Calculated properties

DFT-PBEsol run on hexagonal Zr₃TiN₄ (P6̄m2, No. 187) finished: density = 6.99 g/cm³, decomposition energy ΔEd (compound minus competing phases) = 58 meV/atom, DOS at the Fermi level = 0.11 per eV per atom
DFT (r2SCAN) run on tetragonal SnGeO₂ (P4mm, No. 99) finished: density = 5.82 g/cm³, decomposition energy ΔEd (compound minus competing phases) = 202 meV/atom, E_coh = 4.41 eV/atom
r2SCAN+rVV10 run on Sr2RuH6 (Fm-3m) finished: density = 4.35 g/cm³, decomposition energy ΔEd (compound minus competing phases) = -252 meV/atom, E_coh = 3.44 eV/atom; vs lab value: density = 4.25 g/cm³ (fluorite-type metal lattice)
r2SCAN+U run on triclinic BaCuO₂(O₂) (P1̄, No. 2) finished: density = 4.89 g/cm³, decomposition energy ΔEd (compound minus competing phases) = 54 meV/atom
DFT (r2SCAN) run on tetragonal BaCu₉Au₄ (I4/mcm, No. 140) finished: density = 11.27 g/cm³, decomposition energy ΔEd (compound minus competing phases) = 42 meV/atom, E_coh = 3.78 eV/atom, DOS at the Fermi level = 0.30 per eV per atom
r2SCAN+rVV10 run on rhombohedral neodymium oxyfluoride finished: density = 6.70 g/cm³, decomposition energy ΔEd (compound minus competing phases) = -53 meV/atom; vs lab value: NdOF (phase not stated): density = 6.69 g/cm³
r2SCAN+U run on tetragonal Y₂Mo₂O₇ (I4₁/a, No. 88) finished: density = 5.86 g/cm³, decomposition energy ΔEd (compound minus competing phases) = -27 meV/atom
DFT (r2SCAN) run on Li5C16F3 (P321) finished: density = 2.21 g/cm³, decomposition energy ΔEd (compound minus competing phases) = 26 meV/atom, E_coh = 6.30 eV/atom, DOS at the Fermi level = 0.12 per eV per atom
DFT (r2SCAN) run on orthorhombic Rb₆NaYZr₂As₆ (Ibam, No. 72) finished: density = 3.64 g/cm³, decomposition energy ΔEd (compound minus competing phases) = 19 meV/atom, E_coh = 3.27 eV/atom
DFT (r2SCAN) run on TaCu3Po4 (P-43m) finished: density = 8.85 g/cm³, decomposition energy ΔEd (compound minus competing phases) = -18 meV/atom, E_coh = 3.61 eV/atom
DFT (r2SCAN) run on LaMn3 (Pm) finished: density = 5.95 g/cm³, decomposition energy ΔEd (compound minus competing phases) = 127 meV/atom, E_coh = 3.30 eV/atom, DOS at the Fermi level = 0.80 per eV per atom
vdW-DF3-opt2 run on CsTa2RuTe3 (P21/m) finished: density = 7.93 g/cm³, decomposition energy ΔEd (compound minus competing phases) = 7 meV/atom, DOS at the Fermi level = 0.32 per eV per atom
DFT (r2SCAN) run on trigonal MgZn₄O₅ (P3m1, No. 156) finished: density = 5.14 g/cm³, decomposition energy ΔEd (compound minus competing phases) = 22 meV/atom, E_coh = 4.06 eV/atom
r2SCAN+rVV10 run on In2AsP (P3m1) finished: density = 5.21 g/cm³, decomposition energy ΔEd (compound minus competing phases) = 12 meV/atom, E_coh = 3.32 eV/atom
r2SCAN+rVV10 run on cubic KSb₂O₄ (Fd3̄m, No. 227) finished: density = 4.80 g/cm³, decomposition energy ΔEd (compound minus competing phases) = 509 meV/atom, E_coh = 3.72 eV/atom, DOS at the Fermi level = 0.16 per eV per atom
DFT (r2SCAN) run on ScRu2Ge (Fm-3m) finished: density = 9.07 g/cm³, decomposition energy ΔEd (compound minus competing phases) = 81 meV/atom, E_coh = 5.68 eV/atom, DOS at the Fermi level = 0.87 per eV per atom
DFT (r2SCAN) run on TiGe7O16 (Cmmm) finished: density = 5.95 g/cm³, decomposition energy ΔEd (compound minus competing phases) = 5 meV/atom, E_coh = 5.22 eV/atom
r2SCAN+U run on monoclinic Cu₃AsO₄ (Pc, No. 7), without spin polarization finished: density = 5.82 g/cm³
DFT (r2SCAN) run on rhombohedral Rb₂GdYS₄ (R3̄m, No. 166) finished: density = 4.08 g/cm³, decomposition energy ΔEd (compound minus competing phases) = 0 meV/atom, E_coh = 4.82 eV/atom
DFT (r2SCAN) run on orthorhombic Yb₂Au₃Al₅ (Cmc2₁, No. 36) finished: density = 9.47 g/cm³, decomposition energy ΔEd (compound minus competing phases) = 14 meV/atom, E_coh = 3.89 eV/atom, DOS at the Fermi level = 0.62 per eV per atom
DFT (r2SCAN) run on monoclinic Fr₂GeO₃ (C2/m, No. 12) finished: density = 6.62 g/cm³, decomposition energy ΔEd (compound minus competing phases) = -62 meV/atom
r2SCAN+rVV10 run on Cs14Rb4O7 (P-3) finished: density = 3.29 g/cm³, decomposition energy ΔEd (compound minus competing phases) = 50 meV/atom, E_coh = 2.32 eV/atom, DOS at the Fermi level = 0.17 per eV per atom
DFT (r2SCAN) run on triclinic BaLa₂Th(BO₃)₄ (P1̄, No. 2) finished: density = 5.72 g/cm³, decomposition energy ΔEd (compound minus competing phases) = 24 meV/atom, E_coh = 7.03 eV/atom
DFT (r2SCAN) run on monoclinic La₂(SeO₃)₂(SeO₄) (C2/c, No. 15) finished: density = 4.99 g/cm³, E_coh = 4.85 eV/atom
DFT (r2SCAN) run on tetragonal CaAg₂O₄ (I4₁/a, No. 88) finished: density = 5.99 g/cm³, decomposition energy ΔEd (compound minus competing phases) = -61 meV/atom, E_coh = 3.85 eV/atom
r2SCAN+rVV10 run on cubic beryllium nitride (P2₁3, No. 198) finished: density = 2.71 g/cm³, E_coh = 5.33 eV/atom; vs lab value: Be3N2 (cubic, Ia-3): density = 2.71 g/cm³
DFT (r2SCAN) run on tetragonal FeNiSi₄ (P4/mmm, No. 123) finished: density = 4.93 g/cm³, decomposition energy ΔEd (compound minus competing phases) = 29 meV/atom, E_coh = 4.95 eV/atom, DOS at the Fermi level = 0.34 per eV per atom
DFT (r2SCAN) run on monoclinic Cd₂Ni₂SnSbO₈ (P2/m, No. 10) finished: density = 6.60 g/cm³, decomposition energy ΔEd (compound minus competing phases) = 74 meV/atom, E_coh = 4.23 eV/atom, DOS at the Fermi level = 0.02 per eV per atom
DFT (r2SCAN) run on rhombohedral Ti₆NbCN₆ (R3m, No. 160) finished: density = 5.79 g/cm³, decomposition energy ΔEd (compound minus competing phases) = 29 meV/atom, E_coh = 6.79 eV/atom, DOS at the Fermi level = 0.41 per eV per atom
r2SCAN+rVV10 run on rhombohedral KIn₂Sb₂ (R3̄m, No. 166) finished: density = 4.84 g/cm³, decomposition energy ΔEd (compound minus competing phases) = 52 meV/atom, E_coh = 2.69 eV/atom, DOS at the Fermi level = 0.28 per eV per atom
DFT (r2SCAN) run on LiCa4InAs4 (P21) finished: density = 3.85 g/cm³, decomposition energy ΔEd (compound minus competing phases) = 9 meV/atom, E_coh = 3.57 eV/atom
r2SCAN+rVV10 run on cubic TlSbSe₂ (Fd3̄m, No. 227) finished: density = 7.21 g/cm³, decomposition energy ΔEd (compound minus competing phases) = 21 meV/atom, E_coh = 3.01 eV/atom, DOS at the Fermi level = 0.02 per eV per atom